Calculated properties

Q: What does RPBE give for the (20-21) symmetric tilt grain boundary about [1-210] in h.c.p. Ru (pulled along its normal at 0 K with the lateral lattice held, 44-site bicrystal 2.7 Å across at its narrowest with boundaries 13 Å apart) (remark: not checked against measurements)?
A: The σ_ideal/σ_ideal,bulk − 1, bulk pulled the same way in its primitive cell is -22.8 %.

Task: estimate the r2SCAN result for the Sigma 3 (111)[1-10] symmetric tilt grain boundary in RhAl of CsCl type (pulled along its normal at 0 K with the lateral lattice held, 28-site bicrystal 4.2 Å across at its narrowest with boundaries 12 Å apart) (remark: not checked against measurements).
Answer: σ_ideal/σ_ideal,bulk − 1, bulk pulled the same way in its primitive cell -33.0 %

Task: estimate the RPBE result for the (103)[010] symmetric tilt grain boundary in C11b MoSi2 (pulled along its normal at 0 K with the lateral lattice held, 36-site bicrystal 3.2 Å across at its narrowest with boundaries 12 Å apart) (remark: not checked against measurements).
Answer: σ_ideal/σ_ideal,bulk − 1, bulk pulled the same way in its primitive cell -16.5 %

Task: estimate the PBEsol result for the Σ3 (112)[1-10] symmetric tilt grain boundary in CsCl-type IrAl (pulled along its normal at 0 K with the lateral lattice held, 40-site bicrystal 4.2 Å across at its narrowest with boundaries 12 Å apart) (remark: not checked against measurements).
Answer: σ_ideal/σ_ideal,bulk − 1, bulk pulled the same way in its primitive cell -13.0 %